crystal; symmetry; case; functional; result
Sr2Mg2Zn2Si3Ge; C2, No. 5; -; rev-vdW-DF2; density of states N(E) averaged over approximately E_F ± 0.2 eV 0.255 states/eV per atom
RuNiCuAl2; I4mm, No. 107; under uniaxial strain of +2.4% in the [110] direction, other dimensions fixed; DFT (PBEsol); "density of states N(E) averaged over approximately E_F ± 0.2 eV 0.458 states/eV per atom; orientationally averaged unscreened plasma frequency 5.072 eV; directionally averaged resistivity–mean free path product 10.45 10⁻¹⁶ Ω m²; E(ε) − E(0) 6.983 meV atom⁻¹; uniaxial stress (tension positive) 7.306 GPa"